{"compound": "rhombohedral Li4Hf3S8", "space_group": "R-3m", "method": "r2SCAN+rVV10", "formation enthalpy [eV per atom]": -1.7}